When SiSn (P4122) (+1.8% shear strain between [100] and [001]) is calculated with PET-OMAD-S (machine-learned potential), the E(ε) − E(0) is 0.933 meV atom⁻¹ and the shear stress τ is 0.608 GPa.
When Sr2MgO2I2 (C2/m) (+2% biaxial strain in the (001) plane, other dimensions held) is calculated with r²SCAN, the E(ε) − E(0) is 6.346 meV atom⁻¹ and the avg. in-plane stress (+ = tension) is 2.035 GPa.
When β-quartz SiO2 (under uniaxial strain of +0.8% in the [0001] direction) is calculated with non-SCC DFTB (tight binding), the E(ε) − E(0) is 0.255 meV atom⁻¹ and the axial stress under uniaxial loading (tensile positive) is 0.791 GPa.
We ran PBEsol on PoSe3 (Im-3m) (biaxially strained by +2.25% in the (001) plane) (remark: doubtful) and found that its E(ε) − E(0) is 10.69 meV atom⁻¹.
We ran PET-OMAD-S (machine-learned potential) on BaAl4 (I4/mmm) (ε_biax = +1.5% in the (001) plane, all other strains zero) and found that its E(ε) − E(0) is 3.545 meV atom⁻¹ and its avg. in-plane stress (+ = tension) is 1.586 GPa.
When ordered Si0.25Ge0.75 (P3m1) (biaxially strained by +1.5% in the (0001) plane) is calculated with Tersoff (force field), the E(ε) − E(0) is 5.767 meV atom⁻¹ and the avg. in-plane stress (+ = tension) is 2.743 GPa.
We ran SevenNet-l3i5 (machine-learned potential) on wurtzite InP (P63mc) (strained +1.5% in shear between [0001] and [1-100]) and found that its E(ε) − E(0) is 0.591 meV atom⁻¹ and its shear stress τ is 0.480 GPa.
When Sn5Ge10Pb (P3m1) (+2% biaxial strain in the (0001) plane, other dimensions held) is calculated with PBEsol (remark: doubtful), the E(ε) − E(0) is 8.050 meV atom⁻¹.
When Pd2CuGa (P4/mmm) (-0.8% biaxial strain in the (001) plane) is calculated with PET-OMat-S (machine-learned potential), the E(ε) − E(0) is 0.864 meV atom⁻¹ and the avg. in-plane stress (+ = tension) is -1.194 GPa.
When Mg4Zn3O7 (R3m) (biaxially strained by -3% in the (11-20) plane) is calculated with CHGNet 0.3.0 (machine-learned potential), the E(ε) − E(0) is 15.61 meV atom⁻¹ and the avg. in-plane stress (+ = tension) is -8.689 GPa.
We ran r2SCAN+D3(BJ) on C18H14O2Se2 (P-1) (ε_biax = +1.5% in the (010) plane, all other strains zero) and found that its E(ε) − E(0) is 0.306 meV atom⁻¹ and its avg. in-plane stress (+ = tension) is 0.289 GPa.
We ran PBEsol on pyrite-type PbO2 (Pa-3) (+2% uniaxial strain along [111]) and found that its E(ε) − E(0) is 2.770 meV atom⁻¹ and its axial stress under uniaxial loading (tensile positive) is 3.603 GPa.